Computed values

When the etch step (*Ge)(*Si)GeF2 + F2(g) → (*Ge)GeF3 + *SiF (F2 breaking the Ge-Si back bond; once the site has reacted with 1 F2) on F-covered Si0.5Ge0.5(100) surface (2×1, 1 F on each dimer atom) (at the Ge initially bonded to F at 1.72 and 1.78 Å, Si at 2.40 Å and Ge at 2.43 Å, breaking its 2.40 Å bond, 1.22 nm² cell) is calculated with RPBE//r2SCAN+rVV10 (remark: not checked against measurements; a ligand bridges two atoms, which the equation doesn't show; one random arrangement of the alloy; other bonds change too), the E(product) − E(separated reactants) is -4.94 eV.
When the ligand transfer O* + SOCl2 → O-SOCl* + Cl*, which hands Cl to a top La atom (originally bonded to 6 O) on pristine (0001) facet of h-La2O3 (1.20 nm² slab cell) is calculated with HSE06-D3(BJ)//r2SCAN+rVV10 (remark: not checked against measurements; the ligand ends on another atom), the energy of reaction at the most stable site found, referenced to the separated reactants is -3.37 eV.
We ran r2SCAN on r2SCAN+rVV10 geometries on the reaction Si-Si + CH3OH → Si-OCH3 + H-Si of one molecule with one Si-Si bond in hydrogenated amorphous silicon (a-Si:H) containing 10% hydrogen (H12Si108 supercell) (at one 2.45 Å bond picked for a low transition state, with the attacked Si bonded to 1 H and 3 Si, and the leaving Si to 4 Si at angles of 109°, 119° and 122° to the bond) (remark: the same calculation in r2SCAN+rVV10 missed its lab check on reaction energies; a learned potential made the glass; some cells of the glass have a lower form; includes a settling of the glass itself) and found that its energy change on reaction, starting from the free gas and the gas-free glass (negative when favoured) is -1.68 eV.
When the reaction W(C2H5)F* → WF* + C2H5* on W(110) is calculated with optB88-vdW//rev-vdW-DF2 (remark: this method puts whole depositions too far uphill), the surface reaction energy ΔE, each adsorbate in its own cell is 0.02 eV.
When the reaction HfH(cyclo[CCHCHCHCH])Cl* → HfHCl* + cyclo[CCHCHCHCH]* on Hf/N-terminated HfN(100) is calculated with rev-vdW-DF2 (remark: this method puts whole depositions too far uphill), the surface reaction energy ΔE, each adsorbate in its own cell is 1.58 eV.
We ran rev-vdW-DF2 on formation of cyclo[CCCH2CH2CCCH2CH]* and H* from cyclo[CCCH2CH2CCHCH2CH]* on the Ir(100) facet (remark: not checked against measurements) and found that its surface reaction energy ΔE, each adsorbate in its own cell is -0.57 eV.
We ran r2SCAN on r2SCAN+rVV10 geometries on the reaction Si-CH3 + CH3OH → Si-OCH3 + CH4 of one molecule with one Si-CH3 bond in porous OSG (SiCOH) network of composition Si27C18O45H54 with three Si atoms for every two methyl groups (minimum from a search over such bonds) (remark: the same calculation in r2SCAN+rVV10 missed its lab check on reaction energies; the glass is a bond-switching model) and found that its net reaction energy (zero at infinitely separated molecule and glass, byproduct evolved as free gas, exothermic negative) is -1.23 eV.
We ran optB88-vdW//rev-vdW-DF2 on the reaction Ru(chd)(CO)3* + O* → Ru(cyclo[CH2CHCHCHCHCH])(CO)3* + OH* on Ru(10-15) (chd: 1,3-cyclohexadiene) (remark: this method puts whole depositions too far uphill; an adsorbate's ring lies on the surface, and has nearly left its metal) and found that its surface reaction energy ΔE, each adsorbate in its own cell is -0.32 eV.
When the reaction AlH(CH3)2* → AlH(CH3)* + CH3* on Al/Ir-terminated IrAl(110) precovered with 7.8 Cl per nm² (1.02 nm² cell) is calculated with RPBE//rev-vdW-DF2 (remark: this method puts whole depositions too far uphill; an adsorbed state may be short-lived; it may split as it lands; the layer rearranges into a higher form than its reference, and a lower one may exist), the surface reaction energy ΔE, each adsorbate in its own cell is -0.08 eV.
When the reaction N-H* + VCl4 → N-VCl3* + HCl (first ligand exchange) on β-Si3N4(0001) bearing 6.0 NH2 groups and 6.0 NH groups per nm² (in-plane supercell area 1.50 nm²) is calculated with r2SCAN+rVV10 (remark: not checked against measurements; other bonds change too), the reaction energy from separated reactants to separated products is -0.27 eV, the energy of reaction from isolated reactants to adsorbed products, before any product desorbs is -1.11 eV and the energy cost of desorbing the gaseous product from the surface is 0.84 eV.
When the reaction SH* → S* + H* (decomposition of an adsorbed fragment; the group's H moves to a surface As atom that is three or more bonds from its site, and its S atom bonds to a surface Ga atom that is two bonds from its site) at a threefold atom at the trench's edge and the dimer atom that it bears (Ga-SH and As-H) on otherwise clean (001) surface of GaAs in the β2(2×4) structure (in-plane supercell area 2.55 nm²) is calculated with rev-vdW-DF2//r2SCAN+rVV10 (remark: not checked against measurements), the reaction energy ΔE is 0.71 eV.
We ran RPBE//rev-vdW-DF2 on the reaction N2H4* + Cl* → NH2NH* + HCl* on Rh(211) precovered with 5.6 Cl per nm² (slab cell with a surface area of 1.07 nm²) (remark: not checked against measurements) and found that its surface reaction energy ΔE, each adsorbate in its own cell is 0.84 eV.
We ran rev-vdW-DF2 on the reaction W(cyclo[CCHCHCHCHCH])* → W* + cyclo[CCHCHCHCHCH]* on Si-terminated tetragonal WSi2(112) precovered with 14.5 Si per nm² (slab cell with a surface area of 1.24 nm²) (remark: this method puts whole depositions too far uphill; the surface itself rearranges; the layer rearranges into a higher form than its reference, and a lower one may exist; an adsorbed state may be short-lived; the layer rearranges into a lower form than its reference; the search may have missed a lower arrangement of the layer) and found that its surface reaction energy ΔE, each adsorbate in its own cell is -0.02 eV.
We ran RPBE//r2SCAN+rVV10 on the ligand transfer F* + AlCl2(CH3) → Cl* + AlFCl(CH3), which hands Cl to a top Sn atom (originally bonded to 5 O and 1 F) on surface-fluorinated rutile-type SnO2(110) with an areal F density of 9.3 nm⁻² (1.29 nm² slab cell) (remark: not checked against measurements; sensitive to the slab's thickness; the product has a lower form) and found that its reaction energy from the separated reactants to the separated products is 1.40 eV and its desorption energy of the gaseous reaction product is 1.72 eV.
When CHC(ads) → C2(ads) + H(ads) on NbSi2(10-12) (Si termination, Si precoverage 11.7 nm⁻²) (slab cell with a surface area of 1.53 nm²) is calculated with RPBE//rev-vdW-DF2 (remark: not checked against measurements; the surface itself rearranges; the layer rearranges into a lower form than its reference; the layer has a lower arrangement that the search missed), the surface reaction energy ΔE, each adsorbate in its own cell is 0.32 eV.
When the reaction CH3NC(CH3)O* → CH3CNCH3* + O* on Cu(111) is calculated with optB88-vdW//rev-vdW-DF2 (remark: not checked against measurements), the surface reaction energy ΔE, each adsorbate in its own cell is 1.29 eV.
When the reaction N2(g) → N2* (addition to dangling bonds; one N atom bonds to each site) at two top atoms that face each other across a trough (bare Si and bare C) on otherwise hydrogen-covered 4H-SiC(11-20) (in-plane supercell area 1.07 nm²) is calculated with RPBE//r2SCAN+rVV10 (remark: not checked against measurements), the energy of the product relative to the separated reactants is 0.08 eV.
When the bond scission step c-[CCHCHCHCH]* → c-[CCCHCHCH]* + H* on the Sc/Si termination of ScSi(010) (lattice constants c < a < b) is calculated with r2SCAN+rVV10//rev-vdW-DF2 (remark: not checked against measurements), the surface reaction energy ΔE, each adsorbate in its own cell is 0.09 eV.
We ran rev-vdW-DF2 on the reaction Mo(CH2CHCH2)Cp(CO)2* + O* → Mo(CH2CHCH2)Cp(CO)* + CO2* on Mo(111) (remark: this method puts whole depositions too far uphill; an adsorbate's ring lies on the surface, and has nearly left its metal) and found that its surface reaction energy ΔE, each adsorbate in its own cell is 0.10 eV.
We ran HSE06-D3(BJ)//r2SCAN+rVV10 on the etch step (*NH)(*O)Si(OH)2 + H2O(g) + H2O(g) → (*NH)Si(OH)3 + *OH + H2O(g) (H2O breaking the Si-O back bond, with a second H2O as the proton's relay; once the site has reacted with 1 H2O) on amorphous Si2N2O surface with 1.7 NH2/nm², 3.4 OH/nm² and 3.4 NH/nm² (four-coordinate Si site, Si-O = 1.62/1.63/1.66 Å and Si-N = 1.71 Å in the initial state, 1.66 Å bond dissociates, 1.18 nm² periodic cell) (remark: not checked against measurements; its edge-sharing tetrahedra may be unusually reactive; one patch of a glass that a learned potential made; one site of one small amorphous model; the surface is metastable, as it has a lower form) and found that its reaction energy from separated reactants to separated products is 0.40 eV and its ΔE_rxn from isolated reactants to adsorbed products (before desorption) is -0.19 eV.
When the elementary reaction Al(CH3)2Cl(ads) + ZrBr4(ads) → Al(CH3)2BrCl(ads) + ZrBr3(ads) on the Al-terminated (110) surface of ZrAl3 (D0_23) is calculated with RPBE//rev-vdW-DF2 (remark: this method puts whole depositions too far uphill), the surface reaction energy ΔE, each adsorbate in its own cell is 0.43 eV.
When the etch step *GeBr + HBr(g) → *GeBr-Br + H (on 1 O) (HBr splitting its H-Br bond; once the site has reacted with 1 HBr) on bare rutile GeO2(110) (1.07 nm² cell) is calculated with RPBE//r2SCAN+rVV10 (remark: not checked against measurements; other bonds change too; sensitive to the slab's thickness), the E(product) − E(separated reactants) is -0.50 eV.
We ran RPBE//rev-vdW-DF2 on the elementary step SiH(CH3)3* + * → Si(CH3)3* + H* on Pt(111) (remark: not checked against measurements) and found that its surface reaction energy ΔE, each adsorbate in its own cell is -1.19 eV.
We ran RPBE//r2SCAN+rVV10 on the etch step (*Ge)2GeF2 + F(g) → (*Ge)GeF3 + *Ge• (F• breaking the Ge-Ge back bond; once the site has reacted with 1 HF) on Ge(111):H with one H per top Ge (1.25 nm² slab cell) (remark: not checked against measurements) and found that its energy of reaction at the most stable site found, referenced to the separated reactants is -3.26 eV.